adsorbed HCOOH on Si(111):CH$_{3}$ with every surface Si site bearing one CH$_{3}$, coverage 0.87 × 10¹⁴ cm⁻², molecular state by r2SCAN+rVV10 (remark: not checked against measurements) => adsorption energy E$_{ads}$ (negative = exothermic) -0.23 eV
HZO (P$\bar{1}$), $\mathrm{Ti_{i}}$ defect, alloy with ordered site occupancies by r2SCAN meta-GGA (remark: the spin is unsure; a lower state may be missing) => no. of unpaired electrons for defect charge +4 0.0, no. of unpaired electrons for defect charge +3 1, no. of unpaired electrons for defect charge +2 0.0, no. of unpaired electrons for defect charge +1 1, m$_{loc}$(Ti), q = +3, PAW-sphere projection 0.71 μB, m$_{loc}$(Ti), q = +1, PAW-sphere projection 0.64 μB
copper (Fm$\bar{3}$m), Ti_Cu-N_i pair, 108 atoms in the defect-free supercell by RPBE on rescaled r2SCAN geometries (remark: not checked against measurements; only an order of magnitude, with no vibrational entropy) => log₁₀ K$_{pair}$ at 100 °C (dilute-limit equilibrium ratio of pair concentration to the product of isolated-solute concentrations, all per host atom) 20.4, log₁₀ K$_{pair}$ at 400 °C (dilute-limit equilibrium ratio of pair concentration to the product of isolated-solute concentrations, all per host atom) 11.7
gas-phase dissociative electron attachment e⁻ + As(OMe)3 → As(OMe)2⁻ + OCH3 by CCSD(T)//ωB97X-D3(BJ) (remark: not checked against measurements) => thermodynamic threshold energy at 0 K 2.45 eV